Simulation summary

Compound & Case & Functional & Remark & Result \\
\hline
2H-MoS$_{2}$ (space group P63/mmc) doped with 2.3×10²¹ cm⁻³ iodine occupying 6.25% of the sulfur sites & bulk layered host at its undoped r2SCAN+rVV10 lattice constants, regularly spaced neutral dopants, without spin-orbit effects & HSE06 on r2SCAN+rVV10 geometries & not checked against measurements & calculated energy gap of the pure host crystal 1.489 eV \\
MgZnO$_{2}$ (Pmc21) with 12.5% of the Mg sites occupied by Al (2.6×10²¹ cm⁻³) & ordered alloy, periodically repeated neutral dopants, lattice constants fixed at the undoped r2SCAN values, no SOC & TASK on r2SCAN geometries & not checked against measurements & calculated energy gap of the pure host crystal 3.776 eV \\
As-doped β-Ga$_{2}$O$_{3}$ (C2/m, 1.67% of Ga sites substituted, 6.3×10²⁰ cm⁻³) & neutral dopants periodically arranged on C$_{s}$ sites with 6-fold oxygen coordination, undoped lattice constants from r2SCAN, SOC omitted & r2SCAN & not checked against measurements & calculated energy gap of the pure host crystal 2.964 eV \\
AlAs (F-43m) with 6.25% of the As atoms replaced by Te (1.4×10²¹ cm⁻³) & periodically repeated neutral dopants, lattice constants fixed at the undoped r2SCAN values, no SOC & r2SCAN & not checked against measurements & calculated energy gap of the pure host crystal 1.807 eV \\
AlSb (F-43m) with Be replacing 1.56% of the Al atoms (2.7×10²⁰ cm⁻³) & periodically repeated neutral impurity, at the pure host's r2SCAN+rVV10 lattice constants, SOC not included & LAK on r2SCAN geometries & not checked against measurements & calculated energy gap of the pure host crystal 1.645 eV \\
MgZnO$_{2}$ (Pmc21) with 6.25% of the Zn sites occupied by Sb (1.3×10²¹ cm⁻³) & ordered alloy host, neutral dopants in a periodic supercell, lattice fixed at undoped r2SCAN values, C$_{s}$ site, without spin-orbit coupling & LAK on r2SCAN geometries & not checked against measurements & calculated energy gap of the pure host crystal 2.852 eV \\
ZnTe (F-43m) with Cl replacing 3.12% of the Te atoms (5.6×10²⁰ cm⁻³) & periodically repeated neutral impurity, at the pure host's r2SCAN+rVV10 lattice constants, SOC not included & HSE06 on r2SCAN geometries & not checked against measurements & calculated energy gap of the pure host crystal 2.286 eV \\
InAlP2 (P-4m2) with Zn on 3.12% of the Al sites (3.4×10²⁰ cm⁻³) & ordered alloy, periodic array of neutral dopants, at the undoped r2SCAN lattice, no spin-orbit coupling & LAK on r2SCAN geometries & not checked against measurements & calculated energy gap of the pure host crystal 2.325 eV \\
InGaZnO$_{4}$ (space group R3m) doped with 1.4×10²¹ cm⁻³ V on 11.1% of the In sites & Ga and Zn on separate crystal planes, periodically arranged neutral dopants, cell fixed to the undoped r2SCAN one, site point group m, spin-orbit interaction omitted & r2SCAN & not checked against measurements & calculated energy gap of the pure host crystal 1.749 eV \\
γ-InSe (R3m) with Zn on 3.12% of the In sites (5.3×10²⁰ cm⁻³) & bulk layered crystal, periodic array of neutral dopants, site beside 3 Se and 1 In (in its layer's lower half, along z), at the undoped r2SCAN+rVV10 lattice, site symmetry 3m, no spin-orbit coupling & r2SCAN on r2SCAN+rVV10 geometries & not checked against measurements & calculated energy gap of the pure host crystal 0.814 eV \\
AlAs (F-43m) with 6.25% of the Al atoms replaced by Zn (1.4×10²¹ cm⁻³) & periodically repeated neutral dopants, lattice constants fixed at the undoped r2SCAN values, no SOC & r2SCAN & not checked against measurements & calculated energy gap of the pure host crystal 1.807 eV \\
MgZnO$_{2}$ (Pmc21) with 12.5% of the Zn sites occupied by Ce (2.6×10²¹ cm⁻³) & ordered alloy, periodically repeated neutral dopants, lattice constants fixed at the undoped r2SCAN values, no SOC & TASK on r2SCAN geometries & not checked against measurements & calculated energy gap of the pure host crystal 3.776 eV \\
C2/m β-Ga$_{2}$O$_{3}$ with 4.17% Te-for-Ga substitution (1.6×10²¹ dopants per cm³) & neutral dopants periodically arranged on C$_{s}$ sites with 6-fold oxygen coordination, undoped lattice constants from r2SCAN, SOC omitted & r2SCAN & not checked against measurements & calculated energy gap of the pure host crystal 2.964 eV \\
Br-doped 2H-MoTe$_{2}$ (P63/mmc) with 1.56% of Te sites substituted (4.1×10²⁰ cm⁻³) & bulk, neutral dopants in a periodic supercell, pristine r2SCAN+rVV10 lattice constants, 3m site symmetry, SOC neglected & LAK on r2SCAN+rVV10 geometries & not checked against measurements & calculated energy gap of the pure host crystal 0.942 eV \\
InAlP$_{2}$ (P-4m2) with 6.25% O substitution for P (1.4×10²¹ cm⁻³) & ordered alloy, periodically repeated neutral dopants, lattice constants fixed at the undoped r2SCAN values, no SOC & TASK on r2SCAN geometries & not checked against measurements; the band edge that is followed isn't the host's outermost in this method & calculated energy gap of the pure host crystal 2.575 eV \\
InGaZnO$_{4}$ (space group R3m) doped with 1.4×10²¹ cm⁻³ Pb on 11.1% of the Zn sites & crystal with separate Ga and Zn layers, neutral dopants in a periodic supercell, undoped r2SCAN lattice parameters, without SOC & HSE06 on r2SCAN geometries & not checked against measurements & calculated energy gap of the pure host crystal 2.995 eV; calculated doped-supercell band gap (filled to empty bands, sampled k-points) 1.740 eV \\
GaP (F-43m) with 6.25% of the P atoms replaced by Te (1.5×10²¹ cm⁻³) & periodically repeated neutral dopants, lattice constants fixed at the undoped r2SCAN values, no SOC & TASK on r2SCAN geometries & not checked against measurements & calculated energy gap of the pure host crystal 2.369 eV \\
SiGe (F-43m) with Be replacing 3.12% of the Si atoms (7.3×10²⁰ cm⁻³) & ordered alloy, periodically repeated neutral dopants, lattice constants fixed at the undoped r2SCAN values, no SOC & LAK on r2SCAN geometries & not checked against measurements & calculated energy gap of the pure host crystal 1.112 eV \\
cubic SrTiO$_{3}$ (Pm-3m) doped with F on 4.17% of the O sites (2.1×10²¹ cm⁻³) & periodically repeated neutral dopants, lattice constants fixed at the undoped r2SCAN values, no SOC & r2SCAN & not checked against measurements & calculated energy gap of the pure host crystal 2.279 eV \\
Ti-substituted α-Ga$_{2}$O$_{3}$ (R-3c) ([Ti] = 1.3×10²¹ cm⁻³, 3.12% of Ga sites) & periodic charge-neutral dopants, lattice of the undoped crystal from r2SCAN, site point group 1, no spin-orbit coupling & HSE06 on r2SCAN geometries & not checked against measurements & calculated energy gap of the pure host crystal 4.616 eV \\
In$_{2}$O$_{3}$ (Ia-3) at a substitutional P doping level of 1.9×10²¹/cm³ (6.25% of In positions) & charge-neutral periodic doping, site bonded to 6 oxygen atoms, cell fixed to the undoped r2SCAN lattice, dopant site symmetry 2, no spin-orbit interaction & HSE06 on r2SCAN geometries & not checked against measurements & calculated energy gap of the pure host crystal 2.587 eV \\
GaAlAs2 (P-4m2) with S on 1.56% of the As sites (3.4×10²⁰ cm⁻³) & ordered alloy, periodic array of neutral dopants, at the undoped r2SCAN lattice, no spin-orbit coupling & TASK on r2SCAN geometries & not checked against measurements & calculated energy gap of the pure host crystal 1.992 eV \\
anatase TiO2 (I41/amd) with Cl on 0.781% of the O sites (4.6×10²⁰ cm⁻³) & periodic array of neutral dopants, at the undoped r2SCAN lattice, site symmetry m, no spin-orbit coupling & TASK on r2SCAN geometries & not checked against measurements & calculated energy gap of the pure host crystal 2.993 eV \\
cubic diamond (Fd-3m) with 3.12% substitution of C by N (dopant density 5.5×10²¹ cm⁻³) & periodic doping, neutral charge state, lattice vectors held at pristine r2SCAN values, 3m symmetry at the dopant, SOC off & HSE06 on r2SCAN geometries & not checked against measurements & calculated energy gap of the pure host crystal 5.296 eV; calculated doped-supercell band gap (filled to empty bands, sampled k-points) 1.716 eV \\